When LaCdSi in P63/mmc is calculated with r2SCAN, the mean atomic volume is 25.1 Å³ per atom.
We ran r2SCAN on Pb4SSe2Te in Pmm2, #25 and found that its heat of formation is -0.61 eV/atom.
We ran AM05 on W5MoTa4 in P4/mmm, #123 and found that its DOS near EF (about ±0.2 eV) is 0.537 states/eV per atom.
When AgPt4MgSb in P4/mmm, #123 is calculated with PBEsol, the electrical resistivity at 300 K is 7.5 micro-ohm cm.